Computed values

At the LDA level, a parallel bilayer of SnSe2 midway between AbC AbC and AbC BcA stacking (stacking written from the bottom layer up, anion sites capitalized) (remark: not checked against measurements) shows an energy relative to AbC AbC stacking of 45.51 meV per unit cell and an interlayer spacing between the facing atomic planes of 2.972 Å.
According to r2SCAN+rVV10, a parallel bilayer of SnSe2 on HfSe2 with its upper layer shifted 5/6 of the cell's long diagonal from AbC CaB stacking (sites lettered from the bottom, anions in capitals, strained to a common lattice, AbC AbC is at 1/3) (remark: not checked against measurements) has an energy relative to AbC AbC stacking of 52.82 meV per unit cell, an interlayer spacing between the facing atomic planes of 3.532 Å and an electrostatic potential step (vacuum above minus below) of 29.9 mV.